First-principles data

At the rev-vdW-DF2 level, the reaction of Mo(acac)2* with O* to form Mo(CH₃C(O)CHC(CH₂)O)(acac)* and OH* on the Mo(321) surface (acac: acetylacetonate) (remark: this method puts whole depositions too far uphill) shows a reaction energy for separately adsorbed reactants and products of -0.03 eV.